Mg6RhAu3 (space group P21/m) was studied in r²SCAN, where its D(EF) equals 0.28 per eV per atom. Within r²SCAN+rVV10, La2AgGeSe5 (space group Cmc21) is found to have a D(EF) of 0.050 per eV per atom. Sc2VGaN (space group P4/mmm) was studied in r²SCAN, where its D(EF) equals 0.47 per eV per atom. Within r²SCAN, VWMo2 (space group P4/mmm) is found to have a D(EF) of 0.42 per eV per atom. La2ScRh3As4 (space group P-4m2) was studied in r²SCAN, where its D(EF) equals 0.42 per eV per atom. Within r²SCAN, Y3BC3 (space group Cmcm) is found to have a D(EF) of 0.092 per eV per atom. Within r²SCAN, Sc8SbTe3 (space group Pm) is found to have a D(EF) of 0.68 per eV per atom. Within r²SCAN, La6PtIn3 (space group Pnnm) is found to have a D(EF) of 0.89 per eV per atom. VMn4Co10Si5 (space group R-3m) was studied in r²SCAN, where its D(EF) equals 0.26 per eV per atom. Within r²SCAN, Y2IrGa8 (space group P4/mmm) is found to have a D(EF) of 0.34 per eV per atom. Hf2CuC (space group Cmcm) was studied in r²SCAN, where its D(EF) equals 0.47 per eV per atom. Ba2InTeS5 (space group Cmc21) was studied in r²SCAN+rVV10, where its D(EF) equals 0.068 per eV per atom.